DFT results

orthorhombic LiFeSO4 (space group Cmcm) by PBE+U => magnetic moment per atom 0.00 μB/atom
tetragonal indium aluminum antimonide InAlSb2 (space group P-4m2), (110) in-plane biaxial strain of -1% by PBEsol => V/N 31.5 Å³/atom
tetragonal PtPbSeTe (space group P4/mmm) by r2SCAN => length of lattice vector a 4.079 Å, lattice constant c 5.953 Å, volumetric mass density 10.21 g/cm³, nearest-neighbor distance averaged over all atoms 2.885 Å
tetragonal zirconium titanium oxide ZrTi3O8 (space group P-4m2), +1.5% uniaxial strain parallel to [001] by rigid-ion Morse (force field) => V/N 12.3 Å³/atom